Relaxed structures from a DFT study of Al(CH3)3 adsorbed on Al/Rh-terminated RhAl(110) precovered with 15.8 Rh per nm²

They can include metastable forms and reference structures, such as a clean host or a free molecule. Learned potentials proposed many of the starting structures, and made any amorphous part.

A slab (Al33C3H9Rh48), relaxed in rev-vdW-DF2 with the first 32 atoms held:
93
Lattice="10.3569 0 0 -3.4523 9.7646 0 0 0 25" pbc="T T F"
Rh 0.863 1.221 6
Al 3.452 1.221 6
Rh 6.042 1.221 6
Al 8.631 1.221 6
Al 0 3.662 6
Rh 2.589 3.662 6
Al 5.178 3.662 6
Rh 7.768 3.662 6
Rh -0.863 6.103 6
Al 1.726 6.103 6
Rh 4.315 6.103 6
Al 6.905 6.103 6
Al -1.726 8.544 6
Rh 0.863 8.544 6
Al 3.452 8.544 6
Rh 6.042 8.544 6
Al 0 0 8.114
Rh 2.589 0 8.114
Al 5.178 0 8.114
Rh 7.768 0 8.114
Rh -0.863 2.441 8.114
Al 1.726 2.441 8.114
Rh 4.315 2.441 8.114
Al 6.905 2.441 8.114
Al -1.726 4.882 8.114
Rh 0.863 4.882 8.114
Al 3.452 4.882 8.114
Rh 6.042 4.882 8.114
Rh -2.589 7.324 8.114
Al 0 7.324 8.114
Rh 2.589 7.324 8.114
Al 5.179 7.324 8.114
Rh 0.864 1.215 10.205
Al 3.457 1.205 10.211
Rh 6.05 1.213 10.206
Al 8.641 1.22 10.222
Al 5.169 3.65 10.184
Al -0.002 3.663 10.234
Rh 2.562 3.66 10.172
Rh 7.754 3.667 10.188
Rh -0.847 6.098 10.222
Rh 4.315 6.114 10.178
Al -1.708 8.531 10.247
Rh 0.886 8.534 10.242
Rh 6.058 8.544 10.241
Al 1.729 6.107 10.274
Al 6.921 6.128 10.252
Al 3.47 8.535 10.258
Rh 4.265 2.462 12.21
Rh 5.943 4.893 12.217
Rh 2.587 0.021 12.259
Rh 7.785 0.04 12.273
Rh 9.458 2.448 12.258
Al 8.541 4.824 12.337
Rh 0.835 4.854 12.348
Al 3.376 4.865 12.259
Rh -2.479 7.312 12.336
Rh 2.683 7.308 12.341
Al 5.215 0.015 12.445
Al 1.659 2.408 12.408
Al 6.846 2.456 12.417
Al 0.152 7.342 12.5
Al 5.319 7.356 12.498
Al -3.402 9.758 12.464
Rh 2.843 3.529 14.268
Rh -0.926 5.912 14.33
Rh 4.275 5.869 14.273
Rh 5.465 3.435 14.448
Rh 8.067 3.455 14.399
Rh 1.476 0.966 14.507
Rh 4.068 1.045 14.459
Rh 6.629 1.016 14.465
Rh 9.216 0.967 14.459
Rh 6.853 5.761 14.5
Rh 4.449 8.483 14.547
Rh 7.018 8.366 14.605
Rh -0.696 8.483 14.552
Rh 1.848 8.466 14.593
Rh 0.272 3.332 14.744
Rh 1.701 5.87 14.818
H 1.209 1.177 16.386
Al 0.017 5.078 16.435
C 0.824 2.258 16.465
H 3.431 5.855 16.735
C 2.33 5.9 16.828
H 1.629 2.764 17.023
H -0.066 2.129 17.101
H 2.066 6.847 17.324
H 2.076 5.058 17.505
H -1.71 4.857 18.287
C -0.644 5.129 18.274
H -0.546 6.142 18.694
H -0.102 4.433 18.931

A slab (Al33C3H9Rh48), relaxed in rev-vdW-DF2 with the first 32 atoms held:
93
Lattice="10.3569 0 0 -3.4523 9.7646 0 0 0 25" pbc="T T F"
Rh 0.863 1.221 6
Al 3.452 1.221 6
Rh 6.042 1.221 6
Al 8.631 1.221 6
Al 0 3.662 6
Rh 2.589 3.662 6
Al 5.178 3.662 6
Rh 7.768 3.662 6
Rh -0.863 6.103 6
Al 1.726 6.103 6
Rh 4.315 6.103 6
Al 6.905 6.103 6
Al -1.726 8.544 6
Rh 0.863 8.544 6
Al 3.452 8.544 6
Rh 6.042 8.544 6
Al 0 0 8.114
Rh 2.589 0 8.114
Al 5.178 0 8.114
Rh 7.768 0 8.114
Rh -0.863 2.441 8.114
Al 1.726 2.441 8.114
Rh 4.315 2.441 8.114
Al 6.905 2.441 8.114
Al -1.726 4.882 8.114
Rh 0.863 4.882 8.114
Al 3.452 4.882 8.114
Rh 6.042 4.882 8.114
Rh -2.589 7.324 8.114
Al 0 7.324 8.114
Rh 2.589 7.324 8.114
Al 5.179 7.324 8.114
Rh 0.878 1.206 10.197
Al 3.462 1.222 10.223
Rh 6.04 1.215 10.197
Al 8.641 1.207 10.205
Al -0.007 3.65 10.188
Rh 2.578 3.67 10.186
Al 5.175 3.668 10.238
Rh 7.74 3.665 10.172
Rh -0.863 6.115 10.184
Rh 4.328 6.103 10.219
Rh 0.875 8.541 10.25
Al 3.464 8.528 10.245
Rh 6.059 8.532 10.24
Al 1.738 6.128 10.256
Al 6.902 6.109 10.281
Al -1.714 8.533 10.264
Rh 7.768 0.018 12.242
Rh 9.452 2.453 12.203
Rh 0.771 4.894 12.229
Rh 2.592 0.049 12.281
Rh 4.279 2.454 12.261
Al 3.384 4.856 12.324
Al 8.567 4.872 12.261
Rh -2.515 7.32 12.339
Rh 2.685 7.322 12.347
Al 6.839 2.42 12.361
Al 1.661 2.461 12.395
Rh 6.021 4.856 12.357
Al 0.017 0.012 12.461
Al 5.197 0.007 12.451
Al 5.311 7.332 12.53
Al 0.124 7.359 12.541
Rh 2.81 3.502 14.34
Rh 7.973 3.509 14.267
Rh -0.982 5.883 14.302
Rh 4.262 5.89 14.331
Rh 1.369 1.044 14.441
Rh 6.553 1.016 14.418
Rh 3.972 0.994 14.478
Rh 9.143 1.035 14.475
Rh 0.216 3.468 14.47
Rh 1.614 5.819 14.519
Rh 4.37 8.518 14.538
Rh 1.753 8.406 14.59
Rh 6.934 8.447 14.598
Rh -0.815 8.507 14.564
Rh 5.331 3.382 14.804
Rh 6.806 5.864 14.901
Al 6.99 3.973 16.485
H 3.527 3.535 16.695
H 6.649 7.748 16.745
C 4.62 3.386 16.798
C 6.731 6.639 16.839
H 4.787 2.422 17.3
H 5.833 6.317 17.395
H 7.639 6.446 17.433
H 4.933 4.208 17.475
C 7.679 3.588 18.27
H 8.745 3.857 18.32
H 7.595 2.51 18.476
H 7.146 4.133 19.063

A slab (Al33C3H9Rh48), relaxed in rev-vdW-DF2 with the first 32 atoms held:
93
Lattice="10.3569 0 0 -3.4523 9.7646 0 0 0 25" pbc="T T F"
Rh 0.863 1.221 6
Al 3.452 1.221 6
Rh 6.042 1.221 6
Al 8.631 1.221 6
Al 0 3.662 6
Rh 2.589 3.662 6
Al 5.178 3.662 6
Rh 7.768 3.662 6
Rh -0.863 6.103 6
Al 1.726 6.103 6
Rh 4.315 6.103 6
Al 6.905 6.103 6
Al -1.726 8.544 6
Rh 0.863 8.544 6
Al 3.452 8.544 6
Rh 6.042 8.544 6
Al 0 0 8.114
Rh 2.589 0 8.114
Al 5.178 0 8.114
Rh 7.768 0 8.114
Rh -0.863 2.441 8.114
Al 1.726 2.441 8.114
Rh 4.315 2.441 8.114
Al 6.905 2.441 8.114
Al -1.726 4.882 8.114
Rh 0.863 4.882 8.114
Al 3.452 4.882 8.114
Rh 6.042 4.882 8.114
Rh -2.589 7.324 8.114
Al 0 7.324 8.114
Rh 2.589 7.324 8.114
Al 5.179 7.324 8.114
Rh 0.864 1.215 10.205
Al 3.457 1.205 10.211
Rh 6.05 1.213 10.206
Al 8.641 1.22 10.222
Al 5.169 3.65 10.184
Al -0.002 3.663 10.234
Rh 2.562 3.66 10.172
Rh 7.754 3.667 10.188
Rh -0.847 6.098 10.222
Rh 4.315 6.114 10.178
Al -1.708 8.531 10.247
Rh 0.886 8.534 10.242
Rh 6.058 8.544 10.241
Al 1.729 6.107 10.274
Al 6.921 6.128 10.252
Al 3.47 8.535 10.258
Rh 4.265 2.462 12.21
Rh 5.943 4.893 12.217
Rh 2.587 0.021 12.259
Rh 7.785 0.04 12.273
Rh 9.458 2.448 12.258
Al 8.541 4.824 12.337
Rh 0.835 4.854 12.348
Al 3.376 4.865 12.259
Rh -2.478 7.312 12.336
Rh 2.683 7.308 12.341
Al 5.215 0.015 12.445
Al 1.659 2.408 12.408
Al 6.846 2.456 12.417
Al 0.152 7.342 12.5
Al 5.319 7.356 12.498
Al -3.402 9.758 12.464
Rh 2.843 3.528 14.267
Rh -0.926 5.912 14.33
Rh 4.276 5.869 14.273
Rh 5.465 3.435 14.448
Rh 8.067 3.455 14.399
Rh 1.476 0.966 14.507
Rh 4.067 1.045 14.459
Rh 6.628 1.016 14.465
Rh 9.216 0.967 14.459
Rh 6.853 5.761 14.5
Rh 4.449 8.483 14.546
Rh 7.018 8.365 14.605
Rh -0.696 8.483 14.552
Rh 1.847 8.466 14.593
Rh 0.272 3.333 14.744
Rh 1.702 5.869 14.818
H 1.209 1.176 16.386
Al 0.016 5.079 16.435
C 0.826 2.258 16.465
H 3.433 5.843 16.735
C 2.332 5.896 16.828
H 1.633 2.764 17.021
H -0.063 2.131 17.102
H 2.075 6.845 17.323
H 2.072 5.057 17.506
H -1.715 4.887 18.287
C -0.642 5.131 18.275
H -0.516 6.136 18.706
H -0.117 4.413 18.924

A slab (Al33C3H9Rh48), relaxed in rev-vdW-DF2 with the first 32 atoms held:
93
Lattice="10.3569 0 0 -3.4523 9.7646 0 0 0 25" pbc="T T F"
Rh 0.863 1.221 6
Al 3.452 1.221 6
Rh 6.042 1.221 6
Al 8.631 1.221 6
Al 0 3.662 6
Rh 2.589 3.662 6
Al 5.178 3.662 6
Rh 7.768 3.662 6
Rh -0.863 6.103 6
Al 1.726 6.103 6
Rh 4.315 6.103 6
Al 6.905 6.103 6
Al -1.726 8.544 6
Rh 0.863 8.544 6
Al 3.452 8.544 6
Rh 6.042 8.544 6
Al 0 0 8.114
Rh 2.589 0 8.114
Al 5.178 0 8.114
Rh 7.768 0 8.114
Rh -0.863 2.441 8.114
Al 1.726 2.441 8.114
Rh 4.315 2.441 8.114
Al 6.905 2.441 8.114
Al -1.726 4.882 8.114
Rh 0.863 4.882 8.114
Al 3.452 4.882 8.114
Rh 6.042 4.882 8.114
Rh -2.589 7.324 8.114
Al 0 7.324 8.114
Rh 2.589 7.324 8.114
Al 5.179 7.324 8.114
Rh 0.871 1.216 10.205
Al 3.468 1.223 10.222
Rh 6.051 1.21 10.222
Al 8.639 1.203 10.224
Al -0.022 3.641 10.188
Rh 2.568 3.665 10.191
Al 5.165 3.66 10.201
Rh 7.742 3.658 10.189
Rh -0.87 6.109 10.178
Al 1.741 6.129 10.249
Rh 4.316 6.114 10.207
Al -1.709 8.527 10.246
Rh 0.891 8.545 10.231
Al 3.482 8.535 10.248
Rh 6.067 8.527 10.241
Al 6.91 6.115 10.266
Rh 2.607 0.016 12.242
Rh 9.44 2.452 12.245
Rh 0.734 4.896 12.196
Rh 4.292 2.489 12.254
Al 8.497 4.818 12.347
Al 3.318 4.866 12.348
Rh 5.929 4.883 12.254
Rh -2.491 7.288 12.346
Rh 2.688 7.352 12.344
Rh 4.373 9.753 12.28
Al 0.061 0.009 12.407
Al 6.886 2.444 12.424
Al 1.696 2.453 12.412
Al 5.245 0.016 12.467
Al 0.133 7.355 12.455
Al 5.317 7.353 12.615
Rh -0.802 5.852 14.265
Rh 1.459 0.974 14.446
Rh 0.427 3.443 14.427
Rh 2.995 3.413 14.403
Rh 8.205 3.364 14.446
Rh 4.363 5.799 14.392
Rh 9.245 0.903 14.461
Rh 4.058 0.959 14.461
Rh 6.643 1.002 14.452
Rh 5.562 3.384 14.452
Rh 1.777 5.702 14.452
Rh -0.713 8.465 14.513
Rh 1.82 8.319 14.65
Rh 7.054 8.42 14.617
Rh 6.986 5.677 14.679
Rh 4.42 8.493 14.813
H 8.019 3.607 16.341
Al 5.769 7.043 16.297
C 7.469 4.611 16.42
C 3.049 8.336 16.484
H 1.92 8.619 16.519
H 6.583 4.359 17.022
H 8.165 5.233 17.006
H 3.105 7.391 17.039
H 3.491 9.163 17.063
C 5.709 6.931 18.259
H 5.045 6.117 18.591
H 6.713 6.734 18.664
H 5.341 7.872 18.694

A slab (Al33C3H9Rh48), relaxed in rev-vdW-DF2 with the first 32 atoms held:
93
Lattice="10.3569 0 0 -3.4523 9.7646 0 0 0 25" pbc="T T F"
Rh 0.863 1.221 6
Al 3.452 1.221 6
Rh 6.042 1.221 6
Al 8.631 1.221 6
Al 0 3.662 6
Rh 2.589 3.662 6
Al 5.178 3.662 6
Rh 7.768 3.662 6
Rh -0.863 6.103 6
Al 1.726 6.103 6
Rh 4.315 6.103 6
Al 6.905 6.103 6
Al -1.726 8.544 6
Rh 0.863 8.544 6
Al 3.452 8.544 6
Rh 6.042 8.544 6
Al 0 0 8.114
Rh 2.589 0 8.114
Al 5.178 0 8.114
Rh 7.768 0 8.114
Rh -0.863 2.441 8.114
Al 1.726 2.441 8.114
Rh 4.315 2.441 8.114
Al 6.905 2.441 8.114
Al -1.726 4.882 8.114
Rh 0.863 4.882 8.114
Al 3.452 4.882 8.114
Rh 6.042 4.882 8.114
Rh -2.589 7.324 8.114
Al 0 7.324 8.114
Rh 2.589 7.324 8.114
Al 5.179 7.324 8.114
Rh 0.861 1.223 10.211
Al 3.451 1.211 10.22
Rh 6.043 1.22 10.207
Al 8.646 1.22 10.226
Al 5.161 3.645 10.184
Al -0.007 3.652 10.222
Rh 2.564 3.658 10.184
Rh 7.753 3.661 10.197
Rh -0.862 6.105 10.207
Rh 4.316 6.111 10.181
Rh 0.89 8.536 10.245
Al 3.469 8.531 10.226
Rh 6.07 8.539 10.234
Al 1.736 6.113 10.256
Al 6.924 6.124 10.256
Al -1.702 8.541 10.252
Rh 4.265 2.464 12.23
Rh 5.927 4.875 12.206
Rh 4.316 9.758 12.222
Rh 2.559 0.06 12.27
Rh 9.482 2.448 12.278
Al 3.338 4.835 12.313
Rh 0.801 4.886 12.262
Rh 2.694 7.302 12.345
Al 5.212 0.002 12.437
Al 6.878 2.443 12.426
Al 8.519 4.826 12.359
Rh -2.47 7.334 12.354
Al 1.66 2.422 12.537
Al 5.331 7.34 12.457
Al 0.147 7.359 12.49
Al -3.39 9.76 12.486
Rh -0.883 5.892 14.303
Rh 4.349 5.854 14.259
Rh 4.103 0.999 14.44
Rh 2.973 3.446 14.377
Rh 5.577 3.446 14.435
Rh 9.219 0.937 14.482
Rh 6.667 0.999 14.451
Rh 8.157 3.429 14.456
Rh 6.91 5.758 14.466
Rh -0.672 8.455 14.545
Rh 4.489 8.467 14.5
Rh 1.758 5.87 14.572
Rh 7.048 8.385 14.648
Rh 1.886 8.454 14.606
Rh 1.55 0.952 14.73
Rh 0.364 3.59 14.679
C 1.217 4.65 16.325
Al -0.086 1.881 16.427
H 1.634 5.759 16.375
H 2.92 0.759 16.785
H 2.009 4.075 16.834
C 1.855 0.991 16.933
H 0.347 4.781 16.991
H 1.412 0.155 17.5
H 1.862 1.896 17.575
H 8.442 2.6 18.065
C 9.444 2.161 18.185
H 9.332 1.205 18.719
H -0.316 2.834 18.821
